Formula & Symmetry & Case & Functional & Remark & Result \\
\hline
CuGaSn2O6 (copper gallium tin oxide) & R3 & - & r²SCAN & - & length of lattice vector a 5.311 angstrom; unit-cell parameter c 13.88 angstrom \\
SrIrCoO6 (strontium iridium cobalt oxide) & P312 & (11-20) facet, 5.1 Å thick film & HSE & - & EA 5.40 eV \\
Nb-Mo-Co compound Nb6Mo5Co & Immm & - & GGA-PBEsol & - & lowest zone-center optical phonon frequency (negative if imaginary) 131.5 cm^-1 \\
Hf3VAl2C2 (hafnium vanadium aluminum carbide) & P3m1 & (11-20) facet, 7.9 Å thick film & r²SCAN & doubtful & E_vac − EF 3.37 eV \\